Calculated properties

Tl2ErInI6 (R3, rhombohedral) by r2SCAN+rVV10 -> distance to the next valence band 0.71 eV
RbLa2NbO6 (C2/m, monoclinic) by r²SCAN -> distance to the next valence band 0.00 eV
Tl2CuInF6 (Fm-3m, cubic) by r²SCAN -> distance to the next valence band 0.00 eV
Cs2RbInBi2 (Ibam, orthorhombic) by r2SCAN+rVV10 -> distance to the next valence band 0.01 eV
ErTm5N6 (C2/m, monoclinic) by r²SCAN -> distance to the next valence band 0.00 eV
Cs3GaP2 (P2_1/c, monoclinic) by r2SCAN+rVV10 -> distance to the next valence band 0.00 eV
K2PrI5 (Pnma, orthorhombic) by r2SCAN+rVV10 -> distance to the next valence band 0.00 eV
Tm4Zr3O12 (P-1, triclinic) by r²SCAN -> distance to the next valence band 0.00 eV
K6BrCl5 (C2/m, monoclinic) by r2SCAN+rVV10 -> distance to the next valence band 0.00 eV
Hf(SeO4)2 (P-3m1, trigonal) by r2SCAN+rVV10 -> distance to the next valence band 0.00 eV
NdCuMgSe3 (P21/m) by r²SCAN -> distance to the next valence band 0.17 eV
C18H14BrN3O2 (P-1, triclinic) by r2SCAN+rVV10 -> distance to the next valence band 0.27 eV
Tb3YN4 (Cmmm, orthorhombic) by r²SCAN -> distance to the next valence band 0.00 eV
K2Cd3Br8 (C2/m, monoclinic) by r2SCAN+rVV10 -> distance to the next valence band 0.04 eV
LuZn3N3 (P6_3/mmc, hexagonal) by r²SCAN -> distance to the next valence band 0.00 eV
Ba2BeZrS5 (Cmc2_1, orthorhombic) by r2SCAN+rVV10 -> distance to the next valence band 0.00 eV
C5H9N9 (P2_1/m, monoclinic) by r2SCAN+rVV10 -> distance to the next valence band 0.00 eV
Y2ZnPtO6 (P2_1/c, monoclinic) by r²SCAN -> distance to the next valence band 0.00 eV
Tl2ScSbTe4 (P2/m) by r2SCAN+rVV10 -> distance to the next valence band 1.10 eV
sodalite-type Na4Ga3Ge3O12(BH4) by r²SCAN -> distance to the next valence band 0.00 eV
Ba3H5Cl (Cmcm, orthorhombic) by r²SCAN -> distance to the next valence band 0.33 eV
BaCdCl4 (P4/nbm, tetragonal) by r2SCAN+rVV10 -> distance to the next valence band 0.00 eV
SrMg2F6 (P-31m, trigonal) by r²SCAN -> distance to the next valence band 0.00 eV
C14H18Cl2N2O2 (P-1, triclinic) by r2SCAN+rVV10 -> distance to the next valence band 0.87 eV
Bi4GeTe6S (P-3m1) by r2SCAN+rVV10 -> distance to the next valence band 0.13 eV
Ba2InSe4 (P-1, triclinic) by r2SCAN+rVV10 -> distance to the next valence band 0.00 eV
NaGeH (P21/m) by r²SCAN -> distance to the next valence band 1.01 eV
AsP3 (R3m, rhombohedral) by r2SCAN+rVV10 -> distance to the next valence band 0.90 eV
C9H7N3 (P-1, triclinic) by r2SCAN+rVV10 -> distance to the next valence band 0.03 eV
Sc2S3 (Pnma, orthorhombic) by r²SCAN -> distance to the next valence band 0.04 eV
CsNbOBr4 (C2) by r2SCAN+rVV10 -> distance to the next valence band 0.05 eV
CsPbGaF6 (P312, trigonal) by r²SCAN -> distance to the next valence band 1.38 eV